{"compound": "NaBiTi2O6", "space_group": "R-3", "method": "r2SCAN meta-GGA", "ρ_calc [g cm⁻³]": 6.16, "E_hull (compound itself excluded from the hull) [meV per atom]": 25, "E_coh [eV atom⁻¹]": 5.61, "experiment": "Na0.5Bi0.5TiO3 (alloy, rhombohedral perovskite, R3c): density = 6.01 g/cm³ (ceramic, X-ray density, powder XRD Rietveld)"}
{"compound": "MgScAlO4", "space_group": "P21/m", "method": "r2SCAN meta-GGA", "ρ_calc [g cm⁻³]": 3.52, "E_coh [eV atom⁻¹]": 6.35}